DFT results

Within r2SCAN meta-GGA, ordered Hg0.2Zn0.8Te (space group #44) is found to have a directional harmonic mean hole mass ⟨1/mh*⟩⁻¹ of 0.222 mₑ.
NbMoSe3Te (space group P3m1) (-1% biaxial strain in the (0001) plane) was studied in DFT-LDA, where its electronic density of states near the Fermi level (within about 0.2 eV) equals 0.518 states/eV per atom.
Sn3Ge2Pb (space group I-4m2) was studied in HSE06 hybrid DFT, where its formation energy from the elements equals 0.11 eV per atom.
Sr3BAsO3 (space group P63/mmc) was studied in PET-OMAD-S+D3(BJ) (machine-learned potential), where its lowest ω_opt(Γ) (< 0 if imaginary) equals 62.77 cm^-1, its directionally averaged lattice thermal conductivity κL at 300 K equals 2.970 W m-1 K-1, its κL (⊥ c, 300 K) equals 3.113 W m-1 K-1, its lattice thermal conductivity in the c direction at 300 K equals 2.685 W m-1 K-1 and its κl,avg (300 K, no isotope scattering) equals 2.996 W m-1 K-1.
Within HSE06 hybrid DFT, RbCdYCl6 (space group #149) is found to have an atomic volume of 33.6 Å^3/atom.
LiTlSSe (space group I212121) was studied in BLYP, where its formation energy from the elements equals -0.73 eV per atom.
Within DFT (PBEsol), Ga3P2As (space group P63mc) is found to have a formation energy from the elements of -0.36 eV per atom.
Within PET-OMat-S (machine-learned potential), Ga7P3As2Sb2 (space group R3m) is found to have a bulk modulus K of 58 GPa.
CsPSSe2 (space group #71) (uniaxially strained by +0.8% along [100]) was studied in r2SCAN meta-GGA, where its lowest ω_opt(Γ) (< 0 if imaginary) equals 28.17 cm^-1.
Within DFT (PBEsol), ordered MnS0.25Te0.75 (space group #160) (remark: not the ground state) is found to have a formation energy from the elements of 0.06 eV per atom.
ZrTiCl5F (space group #107) was studied in r2SCAN meta-GGA (remark: not the ground state; doubtful: the cell and its end members may not have kept one structure), where its energy of mixing ΔE_mix (reference states: ZrTiF6 and ZrTiCl6, both in space group Fm-3m) equals 17.05 meV atom⁻¹.
ordered W0.5Mo0.5Ru3 (space group #187) was studied in HSE06 hybrid DFT, where its formation energy from the elements equals -0.08 eV per atom.
Within MACE-MPA-0 (machine-learned potential), Hf4Sn2Bi3Sb3 (space group #42) is found to have a G_VRH of 36.17 GPa, a VRH Young's modulus of 95.13 GPa, a highest Γ-point phonon frequency of the simulation cell of 173.6 cm^-1, an energy of mixing ΔE_mix (reference states: Hf2SnSb3 and Hf2SnBi3, both in space group P-4m2) of 33.86 meV atom⁻¹, a Poisson's ratio (Voigt–Reuss–Hill average) of 0.315 and a longitudinal wave velocity of the polycrystalline aggregate of 3.523 km/s.
Al5P2SbAs2 (space group C2) was studied in GFN1-xTB (tight binding), where its transverse acoustic velocity vT in polycrystalline form equals 2.960 km/s and its Debye temperature ΘD from the average sound velocity equals 351.6 K.
Within MACE-MPA-0 (machine-learned potential), hexagonal CsVCl3 (space group #194) (remark: not the ground state; without LO-TO splitting) is found to have a highest optical phonon frequency at Γ of 252 cm^-1.
BaInFeF6 (space group #156) was studied in HSE06 hybrid DFT, where its net magnetization equals 0.56 μB/atom.
Cd2Zn2Se3Te (space group #6) was studied in HSE06 hybrid DFT, where its computed band gap equals 1.64 eV.
Within r2SCAN meta-GGA, Pd2CuSn4 (space group R-3m) (remark: without LO-TO splitting) is found to have a highest optical phonon frequency at Γ of 214 cm^-1.
CuAlTe2 (space group #122) (under biaxial strain of -1.6% in the (001) plane) was studied in DFT (PBEsol), where its E(ε) − E(0) equals 3.148 meV atom⁻¹ and its mean in-plane normal stress in the tension-positive convention equals -1.193 GPa.
FeGa2Se4 (space group #121) was studied in r2SCAN meta-GGA, where its transverse acoustic velocity vT in polycrystalline form equals 2.228 km/s and its Debye temperature ΘD from the average sound velocity equals 254.6 K.
β-RbSiH3 was studied in r²SCAN+SOC, where its directional harmonic mean hole mass ⟨1/mh*⟩⁻¹ equals 1.078 mₑ.
Within r2SCAN meta-GGA, VPd2Zn (space group P4/mmm) is found to have a lowest ω_opt(Γ) (< 0 if imaginary) of 105.9 cm^-1.
Rb2In2PbSn (space group #99) was studied in r2SCAN meta-GGA (remark: without LO-TO splitting), where its highest optical phonon frequency at Γ equals 136 cm^-1.
Within DFT (PBEsol), V4Ni (space group C2/m) (+3% biaxial strain in the (001) plane, other dimensions held) is found to have an electronic density of states near the Fermi level (within about 0.2 eV) of 1.129 states/eV per atom, an E(ε) − E(0) of 29.23 meV atom⁻¹ and a mean in-plane normal stress in the tension-positive convention of 11.96 GPa.